{"formula": "amorphous HfO2 between TaN(001) electrodes with 4.8 more O per nm²", "case": "interstitial O (3.2 Å into the electrode from the electrode's outer plane; nearest its centre are O at 0.0 Å, Ta at 2.0 Å and Ta at 2.0 Å) in a stack", "xc": "PBEsol on r2SCAN geometries", "remark": "atoms' shifts narrowly missed their lab check; one small model of the interface; the stack has a lower, rebuilt form; includes a wider rearrangement of the stack", "initial-state Ta 4f BE with the defect minus that without it, for one atom 3.6 Å from the defect center [eV]": -0.02}